Calculated properties

According to PET-OMAD-S (machine-learned potential), a Pb-for-In substitution (site 1 of 2) in In3Te4 (space group R-3m, no. 166) (1 of 12 replaced) (remark: doubtful: it includes the strain energy of another functional's geometry) has a ΔE_sub of 0.11 eV.
According to HLE17, Cd4HgTeSSe3 (space group Pm, no. 6) has an orientationally averaged effective hole mass (harmonic average) of 0.326 m₀.
According to optPBE-vdW, a (010) slab of Al2BAs3 (space group Imm2, no. 44) (22.8 Å thick film) has a calculated E_g (direct) of 0.915 eV.
According to r2SCAN, Sr3AsSb (space group Pmmn, no. 59) has a ΔE_f of -1.30 eV per atom.
According to TM, LaRhGeO (space group P4/nmm) has a density of states within about 0.2 eV of the Fermi energy of 0.275 states/eV per atom.
According to SG4, a (11-20) slab of CaMgAu4In2 (space group R-3m, no. 166) (11.9 Å thick film) has a density of states within about 0.2 eV of the Fermi energy of 0.348 states/eV per atom.
According to PBEsol, a (110) slab of MnRh5In4 (space group P4/mmm, no. 123) (6.7 Å thick film) has a magnetization M of 0.41 Bohr magnetons per atom.
At the r²SCAN+rVV10 level, MgGe2I6 (space group C2/m, no. 12) shows a ΔE_f of -0.88 eV per atom.
According to HSE06, neutral antisite S on the Ti sublattice in InMnTiS3 (space group Cmcm, no. 63) (36-site supercell) (remark: not the ground state; doubtful) has a total spin magnetic moment of the cell of 25.97 μB and a highest spin moment of any atom of 4.309 μB.
According to r²SCAN+rVV10, the (001) surface of Au6Ag5Cu (space group Immm) (18.2 Å film) has a density of states within about 0.2 eV of the Fermi energy of 0.298 states/eV per atom.
According to r²SCAN+rVV10, a (110) slab of Hf2TaNi (space group P4/mmm, no. 123) (6.6 Å thick film) has a work function φ of 4.21 eV.
According to r²SCAN+D3(BJ), a (010) slab of AgIn5 (space group Cmmm, no. 65) (13.1 Å thick film) (remark: doubtful) has a density of states within about 0.2 eV of the Fermi energy of 0.406 states/eV per atom.
According to MS-PBEl, a (110) slab of Mg3Ir2Ag (space group P4/mmm, no. 123) (9.0 Å thick film) (remark: doubtful: it includes the strain energy of another functional's geometry) has a surface energy per unit area of 1.52 J/m².
At the r2SCAN level, a vanadium-for-Nb substitution (site 1 of 3) in Nb3MoAl2C2 (space group P3m1, no. 156) (1 of 12 replaced) shows a density of states within about 0.4 eV of the Fermi energy of 0.390 states/eV per atom.
At the r2SCAN level, a Pt-for-Au substitution (site 1 of 3) in Ba3Au4 (space group R-3, no. 148) (1 of 16 replaced) shows a lattice constant a of 14.99 Å, a lattice parameter c of 6.587 Å, an average distance from the dopant site to its 8 nearest neighbors of 3.239 Å and a relative variation of the volume per atom of -0.585 %.
At the r²SCAN+SOC level, a neutral N interstitial defect in Ti11Sb5 (space group C2, no. 5) (32-site supercell) shows a density of states within about 0.4 eV of the Fermi energy of 0.844 states/eV per atom.
According to LDA, a Ga-for-Si substitution in CsCl-type cobalt monosilicide (1 of 16 replaced) has a density of states within about 0.4 eV of the Fermi energy of 0.788 states/eV per atom, a spin polarisation near the Fermi level of -14.09 %, a total spin magnetic moment of the cell of 5.019 μB and a highest spin moment of any atom of 0.363 μB.
At the r2SCAN level, Fr4IrO4 (space group C2/m, no. 12) (remark: not the ground state) shows a highest spin moment of any atom of 1.359 μB.
According to HSE06, a neutral Ag vacancy defect (site 2 of 2) in Ag2CuPTe4 (space group I-4, no. 82) (32-site supercell) has a calculated maximum gap around the Fermi energy of 0.685 eV and a calculated HOMO-LUMO gap of 0.000 eV.
According to AM05, a Zr-for-Sc substitution (8-fold site) in Sc3PtNi2 (space group P4/mmm, no. 123) (1 of 12 replaced) (remark: doubtful: it includes the strain energy of another functional's geometry) has a ΔE_sub of 0.15 eV.
According to PET-OMAD-S (machine-learned potential), a neutral Al-on-Cu antisite (site 2 of 3) in TaNbCu2Al2 (space group Amm2) (36-atom cell, from the pure elements) has an energy of formation of 0.09 eV.
At the BEEF-vdW level, Hf3FeCo2 (space group P-3m1, no. 164) shows a density of states within about 0.4 eV of the Fermi energy of 0.650 states/eV per atom, a spin polarisation near the Fermi level of 30.10 % and a highest spin moment of any atom of 1.024 μB.
At the HSE06 level, YTiPt (space group P-62m, no. 189) shows a density of states within about 0.4 eV of the Fermi energy of 0.605 states/eV per atom.
According to PBEsol, a (11-20) slab of Mn6CN2 (space group P-31m, no. 162) (7.1 Å thick film) has a density of states within about 0.2 eV of the Fermi energy of 0.915 states/eV per atom, a spin polarisation near the Fermi level of 2.57 % and a highest spin moment of any atom of 2.728 μB.
At the r²SCAN+rVV10 level, TlInZrBr6 (space group R3, no. 146) shows a ΔE_f of -1.51 eV per atom.
According to r2SCAN, Li8Be4SnGe3 (space group P-43m) has a ΔE_f of -0.24 eV per atom.
According to HSE06, neutral antisite Se on the Ti sublattice (site 1 of 2) in Ti4SnC2Se (space group P-6m2, no. 187) (32-site supercell) has a density of states within about 0.4 eV of the Fermi energy of 0.368 states/eV per atom.
According to HSE06, a (110) slab of Mg2NF (space group I4_1/amd, no. 141) (8.9 Å thick film) has a calculated E_g (direct) of 1.945 eV.
According to r²SCAN+rVV10, Hf2ZrS2Se4 (space group P3m1) has a lattice constant a of 3.723 Å and a lattice parameter c of 18.29 Å.
According to LDA, a Si-for-Al substitution (site 3 of 3) in GaAl6N7 (space group Imm2, no. 44) (8.33% Si-doped) (remark: doubtful) has a total spin magnetic moment of the cell of 0.000 μB and a highest spin moment of any atom of 0.000 μB.
At the PBEsol level, WMo2Ge6 (space group Fmmm, no. 69) shows a ΔE_f of -0.19 eV per atom.
At the PBEsol level, Sr2Sb2O2Te3 (space group C2/m) shows a mean atomic volume of 26.4 Å^3/atom.